Simulation summary

reaction of [TaO(OH)$_4$(H$_2$O)]⁻ with C$_6$H$_6$O in water to give [Ta(C$_6$H$_5$O)(OH)$_5$]⁻ and H$_2$O, ligand, in any protonation state: phenolate by ωB97M-V/C-PCM//B3LYP-D4 with no outer waters (remark: not checked against measurements, and ωB97M-V/SMD's mean absolute error on binding constants is 9.3 log units) -> log10 of the equilibrium constant at 25 °C 3.3
the aqueous equilibrium [MoO2(C6H4O2)(OH)(H2O)]⁻ + C6H6O2 ⇌ [MoO2(C6H4O2)(C6H5O2)(H2O)]⁻ + H2O, ligand, in any protonation state: catecholate by r2SCAN-D4/SMD//B3LYP-D4 with no outer waters (remark: not checked against measurements, and ωB97M-V/SMD's mean absolute error on binding constants is 9.3 log units) -> log10 of the equilibrium constant at 25 °C 0.7